Formula; Method; Height of Sc above the clean surface's top atoms [Å]; Displacement of Sc from the lattice site [Å]; Distance from Sc to the nearest Ti [Å]; Distance from Sc to the nearest Al [Å]; Bader charge of Sc [e]; Largest displacement of a host atom [Å]
Sc_Al in Al3Ti(110) (Al termination, depth 1.1 Å); rev-vdW-DF2; -1.22; 0.12; 2.77; 2.85; 1.04; 0.09